Q: What does DD-RSH-CAM give for Rh_{In} in InAlP2 in No. 115?
A: The r_min(Rh–P), charge state q = +2 is 2.27 angstrom, the magnitude of the Rh displacement from its lattice site for defect charge +2 is 0.02 angstrom, the r_min(Rh–P), charge state q = +1 is 2.31 angstrom, the magnitude of the Rh displacement from its lattice site for defect charge +1 is 0.02 angstrom, the r_min(Rh–P), charge state q = 0 is 2.31 angstrom and the magnitude of the Rh displacement from its lattice site for defect charge 0 is 0.04 angstrom.